DFT results

We ran mBEEF on Be2ZnSSe2 [Cmc21] and found that its formation enthalpy is -0.9 eV/atom.

We ran PBEsol+D3(BJ) on K<sub>2</sub>LiInBr<sub>2</sub>Cl<sub>4</sub> [P1] (remark: doubtful: it includes the strain energy of another functional's geometry) and found that its formation enthalpy is -1.7 eV/atom.